Relaxed structures from a DFT study of Pd (Fm-3m); in tension along [100]

They can include metastable forms, forms that only their symmetry keeps from distorting, and reference structures, such as a clean host or a free molecule. Many lattices were held, and may come from another functional.

The crystal (Pd), relaxed in r2SCAN with its tensile strain held at 1% and its other strains free:
{"group": "I4/mmm", "cell": {"a": 2.753, "c": 3.949}, "sites": [["Pd", "2a", 0, 0, 0]]}

The crystal (Pd), relaxed in r2SCAN with its tensile strain held at 2.5% and its other strains free:
{"group": "I4/mmm", "cell": {"a": 2.736, "c": 4.008}, "sites": [["Pd", "2a", 0, 0, 0]]}

The crystal (Pd), relaxed in r2SCAN with its tensile strain held at 5% and its other strains free:
{"group": "I4/mmm", "cell": {"a": 2.71, "c": 4.106}, "sites": [["Pd", "2a", 0, 0, 0]]}

The crystal (Pd), relaxed in r2SCAN with its tensile strain held at 7.5% and its other strains free:
{"group": "I4/mmm", "cell": {"a": 2.686, "c": 4.203}, "sites": [["Pd", "2a", 0, 0, 0]]}

The crystal (Pd), relaxed in r2SCAN with its tensile strain held at 10% and its other strains free:
{"group": "I4/mmm", "cell": {"a": 2.667, "c": 4.301}, "sites": [["Pd", "2a", 0, 0, 0]]}

The crystal (Pd), relaxed in r2SCAN with its tensile strain held at 12.5% and its other strains free:
{"group": "I4/mmm", "cell": {"a": 2.652, "c": 4.399}, "sites": [["Pd", "2a", 0, 0, 0]]}

The crystal (Pd), relaxed in r2SCAN with its tensile strain held at 15% and its other strains free:
{"group": "I4/mmm", "cell": {"a": 2.638, "c": 4.497}, "sites": [["Pd", "2a", 0, 0, 0]]}

The crystal (Pd), relaxed in r2SCAN with its tensile strain held at 17.5% and its other strains free:
{"group": "I4/mmm", "cell": {"a": 2.627, "c": 4.594}, "sites": [["Pd", "2a", 0, 0, 0]]}

The crystal (Pd), relaxed in r2SCAN with its tensile strain held at 20% and its other strains free:
{"group": "I4/mmm", "cell": {"a": 2.617, "c": 4.692}, "sites": [["Pd", "2a", 0, 0, 0]]}

The crystal (Pd), relaxed in r2SCAN with its tensile strain held at 22.5% and its other strains free:
{"group": "I4/mmm", "cell": {"a": 2.609, "c": 4.79}, "sites": [["Pd", "2a", 0, 0, 0]]}

The crystal (Pd), relaxed in r2SCAN with its tensile strain held at 25% and its other strains free:
{"group": "I4/mmm", "cell": {"a": 2.6, "c": 4.888}, "sites": [["Pd", "2a", 0, 0, 0]]}

The crystal (Pd), relaxed in r2SCAN with its tensile strain held at 27.5% and its other strains free:
{"group": "I4/mmm", "cell": {"a": 2.593, "c": 4.985}, "sites": [["Pd", "2a", 0, 0, 0]]}

The crystal (Pd), relaxed in r2SCAN with its tensile strain held at 30% and its other strains free:
{"group": "I4/mmm", "cell": {"a": 2.586, "c": 5.083}, "sites": [["Pd", "2a", 0, 0, 0]]}

The crystal (Pd), relaxed in r2SCAN with its tensile strain held at 32.5% and its other strains free:
{"group": "I4/mmm", "cell": {"a": 2.58, "c": 5.181}, "sites": [["Pd", "2a", 0, 0, 0]]}

The crystal (Pd), relaxed in r2SCAN with its tensile strain held at 35% and its other strains free:
{"group": "I4/mmm", "cell": {"a": 2.575, "c": 5.279}, "sites": [["Pd", "2a", 0, 0, 0]]}

The crystal (Pd), relaxed in r2SCAN with its tensile strain held at 40% and its other strains free:
{"group": "I4/mmm", "cell": {"a": 2.566, "c": 5.474}, "sites": [["Pd", "2a", 0, 0, 0]]}

The crystal (Pd), relaxed in r2SCAN with its tensile strain held at 42.5% and its other strains free:
{"group": "I4/mmm", "cell": {"a": 2.563, "c": 5.572}, "sites": [["Pd", "2a", 0, 0, 0]]}

The crystal (Pd), relaxed in r2SCAN with its tensile strain held at 45% and its other strains free:
{"group": "I4/mmm", "cell": {"a": 2.56, "c": 5.67}, "sites": [["Pd", "2a", 0, 0, 0]]}

The crystal (Pd), relaxed in r2SCAN with its tensile strain held at 37.5% and its other strains free:
{"group": "I4/mmm", "cell": {"a": 2.57, "c": 5.376}, "sites": [["Pd", "2a", 0, 0, 0]]}

The crystal (Pd), relaxed in PBEsol with its tensile strain held at 1% and its other strains free:
{"group": "I4/mmm", "cell": {"a": 2.729, "c": 3.915}, "sites": [["Pd", "2a", 0, 0, 0]]}

The crystal (Pd), relaxed in PBEsol with its tensile strain held at 2.5% and its other strains free:
{"group": "I4/mmm", "cell": {"a": 2.713, "c": 3.973}, "sites": [["Pd", "2a", 0, 0, 0]]}

The crystal (Pd), relaxed in PBEsol with its tensile strain held at 5% and its other strains free:
{"group": "I4/mmm", "cell": {"a": 2.688, "c": 4.07}, "sites": [["Pd", "2a", 0, 0, 0]]}

The crystal (Pd), relaxed in PBEsol with its tensile strain held at 7.5% and its other strains free:
{"group": "I4/mmm", "cell": {"a": 2.665, "c": 4.167}, "sites": [["Pd", "2a", 0, 0, 0]]}

The crystal (Pd), relaxed in PBEsol with its tensile strain held at 10% and its other strains free:
{"group": "I4/mmm", "cell": {"a": 2.647, "c": 4.264}, "sites": [["Pd", "2a", 0, 0, 0]]}

The crystal (Pd), relaxed in PBEsol with its tensile strain held at 12.5% and its other strains free:
{"group": "I4/mmm", "cell": {"a": 2.632, "c": 4.361}, "sites": [["Pd", "2a", 0, 0, 0]]}

The crystal (Pd), relaxed in PBEsol with its tensile strain held at 15% and its other strains free:
{"group": "I4/mmm", "cell": {"a": 2.618, "c": 4.458}, "sites": [["Pd", "2a", 0, 0, 0]]}

The crystal (Pd), relaxed in PBEsol with its tensile strain held at 17.5% and its other strains free:
{"group": "I4/mmm", "cell": {"a": 2.607, "c": 4.555}, "sites": [["Pd", "2a", 0, 0, 0]]}

The crystal (Pd), relaxed in PBEsol with its tensile strain held at 20% and its other strains free:
{"group": "I4/mmm", "cell": {"a": 2.597, "c": 4.652}, "sites": [["Pd", "2a", 0, 0, 0]]}

The crystal (Pd), relaxed in PBEsol with its tensile strain held at 22.5% and its other strains free:
{"group": "I4/mmm", "cell": {"a": 2.588, "c": 4.748}, "sites": [["Pd", "2a", 0, 0, 0]]}

The crystal (Pd), relaxed in PBEsol with its tensile strain held at 25% and its other strains free:
{"group": "I4/mmm", "cell": {"a": 2.58, "c": 4.845}, "sites": [["Pd", "2a", 0, 0, 0]]}

The crystal (Pd), relaxed in PBEsol with its tensile strain held at 27.5% and its other strains free:
{"group": "I4/mmm", "cell": {"a": 2.572, "c": 4.942}, "sites": [["Pd", "2a", 0, 0, 0]]}

The crystal (Pd), relaxed in PBEsol with its tensile strain held at 30% and its other strains free:
{"group": "I4/mmm", "cell": {"a": 2.566, "c": 5.039}, "sites": [["Pd", "2a", 0, 0, 0]]}

The crystal (Pd), relaxed in PBEsol with its tensile strain held at 32.5% and its other strains free:
{"group": "I4/mmm", "cell": {"a": 2.56, "c": 5.136}, "sites": [["Pd", "2a", 0, 0, 0]]}

The crystal (Pd), relaxed in PBEsol with its tensile strain held at 35% and its other strains free:
{"group": "I4/mmm", "cell": {"a": 2.555, "c": 5.233}, "sites": [["Pd", "2a", 0, 0, 0]]}

The crystal (Pd), relaxed in PBEsol with its tensile strain held at 40% and its other strains free:
{"group": "I4/mmm", "cell": {"a": 2.547, "c": 5.427}, "sites": [["Pd", "2a", 0, 0, 0]]}

The crystal (Pd), relaxed in PBEsol with its tensile strain held at 42.5% and its other strains free:
{"group": "I4/mmm", "cell": {"a": 2.543, "c": 5.524}, "sites": [["Pd", "2a", 0, 0, 0]]}

The crystal (Pd), relaxed in PBEsol with its tensile strain held at 45% and its other strains free:
{"group": "I4/mmm", "cell": {"a": 2.541, "c": 5.621}, "sites": [["Pd", "2a", 0, 0, 0]]}

The crystal (Pd), relaxed in PBEsol with its tensile strain held at 37.5% and its other strains free:
{"group": "I4/mmm", "cell": {"a": 2.551, "c": 5.33}, "sites": [["Pd", "2a", 0, 0, 0]]}

The crystal (Pd), relaxed in RPBE with its tensile strain held at 1% and its other strains free:
{"group": "I4/mmm", "cell": {"a": 2.802, "c": 4.019}, "sites": [["Pd", "2a", 0, 0, 0]]}

The crystal (Pd), relaxed in RPBE with its tensile strain held at 2.5% and its other strains free:
{"group": "I4/mmm", "cell": {"a": 2.785, "c": 4.079}, "sites": [["Pd", "2a", 0, 0, 0]]}

The crystal (Pd), relaxed in RPBE with its tensile strain held at 5% and its other strains free:
{"group": "I4/mmm", "cell": {"a": 2.759, "c": 4.178}, "sites": [["Pd", "2a", 0, 0, 0]]}

The crystal (Pd), relaxed in RPBE with its tensile strain held at 7.5% and its other strains free:
{"group": "I4/mmm", "cell": {"a": 2.737, "c": 4.277}, "sites": [["Pd", "2a", 0, 0, 0]]}

The crystal (Pd), relaxed in RPBE with its tensile strain held at 10% and its other strains free:
{"group": "I4/mmm", "cell": {"a": 2.718, "c": 4.377}, "sites": [["Pd", "2a", 0, 0, 0]]}

The crystal (Pd), relaxed in RPBE with its tensile strain held at 12.5% and its other strains free:
{"group": "I4/mmm", "cell": {"a": 2.703, "c": 4.476}, "sites": [["Pd", "2a", 0, 0, 0]]}

The crystal (Pd), relaxed in RPBE with its tensile strain held at 15% and its other strains free:
{"group": "I4/mmm", "cell": {"a": 2.69, "c": 4.576}, "sites": [["Pd", "2a", 0, 0, 0]]}

The crystal (Pd), relaxed in RPBE with its tensile strain held at 17.5% and its other strains free:
{"group": "I4/mmm", "cell": {"a": 2.68, "c": 4.675}, "sites": [["Pd", "2a", 0, 0, 0]]}

The crystal (Pd), relaxed in RPBE with its tensile strain held at 20% and its other strains free:
{"group": "I4/mmm", "cell": {"a": 2.67, "c": 4.775}, "sites": [["Pd", "2a", 0, 0, 0]]}

The crystal (Pd), relaxed in RPBE with its tensile strain held at 22.5% and its other strains free:
{"group": "I4/mmm", "cell": {"a": 2.662, "c": 4.874}, "sites": [["Pd", "2a", 0, 0, 0]]}

The crystal (Pd), relaxed in RPBE with its tensile strain held at 25% and its other strains free:
{"group": "I4/mmm", "cell": {"a": 2.654, "c": 4.974}, "sites": [["Pd", "2a", 0, 0, 0]]}

The crystal (Pd), relaxed in RPBE with its tensile strain held at 27.5% and its other strains free:
{"group": "I4/mmm", "cell": {"a": 2.647, "c": 5.073}, "sites": [["Pd", "2a", 0, 0, 0]]}

The crystal (Pd), relaxed in RPBE with its tensile strain held at 30% and its other strains free:
{"group": "I4/mmm", "cell": {"a": 2.642, "c": 5.173}, "sites": [["Pd", "2a", 0, 0, 0]]}

The crystal (Pd), relaxed in RPBE with its tensile strain held at 32.5% and its other strains free:
{"group": "I4/mmm", "cell": {"a": 2.636, "c": 5.272}, "sites": [["Pd", "2a", 0, 0, 0]]}

The crystal (Pd), relaxed in RPBE with its tensile strain held at 37.5% and its other strains free:
{"group": "I4/mmm", "cell": {"a": 2.627, "c": 5.471}, "sites": [["Pd", "2a", 0, 0, 0]]}

The crystal (Pd), relaxed in RPBE with its tensile strain held at 40% and its other strains free:
{"group": "I4/mmm", "cell": {"a": 2.624, "c": 5.571}, "sites": [["Pd", "2a", 0, 0, 0]]}

The crystal (Pd), relaxed in RPBE with its tensile strain held at 42.5% and its other strains free:
{"group": "I4/mmm", "cell": {"a": 2.621, "c": 5.67}, "sites": [["Pd", "2a", 0, 0, 0]]}

The crystal (Pd), relaxed in RPBE with its tensile strain held at 35% and its other strains free:
{"group": "I4/mmm", "cell": {"a": 2.632, "c": 5.372}, "sites": [["Pd", "2a", 0, 0, 0]]}
